Compound, System, Functional, Remark, "Initial-state part of the N 1s shift (relative to N bonded to 2 C and Hf in gaseous Hf(NEtMe)4, after adding the adsorbate-free surface's work function) [eV]"
1 ML H(fcc)/Ru(0001), "N atom (in C12H33HfN4, which has no bond to the surface; bonded to 2 C and Hf; one of 3 alike) of reacted Hf(NEtMe)4 (turned into C12H33HfN4 (with H from the slab, with no bond to the surface)), surface concentration Γ = 0.63 nm⁻²", r2SCAN ΔSCF on r2SCAN+rVV10 geometries, not checked against measurements; other products may be lower, 2.23